Simulation summary

## GaP, (110) surface slab, thickness ≈ 10 Å, As substituted for the outermost P
PBE0@PBE results
calculated electronic band gap: 2.05 eV

## MgZn₄O₅ (space group R3m, rhombohedral), V_O⁰ center (site 1 of 5), 30-atom supercell
DFT (PBE) results
average nearest-neighbor outward relaxation at the defect site: -0.113 Å
maximum host-atom displacement Δr_max: 0.167 Å

## Ta₃CN₂ (space group Amm2, orthorhombic)
DFT (PBE) results
mean atomic volume: 11.8 Å^3/atom

## bcc Mo, (111) slab, t_film = 4.5 Å
DFT (PBE) results
remark: doubtful
E_vac − E_F: 3.87 eV
observed: work function = 4.3 eV (single crystal, (111) face, thermionic emission)